DFT results

formula & symmetry & system & expt. & method & result \\
\hline
rocksalt NaF & - & -1% biaxial strain in the (001) plane & unstrained NaF (NaCl structure, Fm-3m): band gap 11.6 eV & GW (G0W0 from PBE) & calculated lowest direct bandgap 10.99 eV \\
NaFe3O2F6 & P21/c & - & - & r²SCAN & total magnetic moment per atom 0.00 Bohr magnetons per atom \\
Mg$_2$Bi & P6/mmm, #191 & - & - & PBE & density ρ 5.409 g cm⁻³; average nearest-neighbour interatomic distance 3.110 Å; unit cell dimension a 5.110 Å; c-axis lattice parameter 3.497 Å; ⟨d⟩ from the Mg site to its 11 NNs 3.311 Å \\
Y2GaAl2N5 & R3m & - & - & PET-OMAD-S (machine-learned potential) & atomic volume 13.5 Å3/atom \\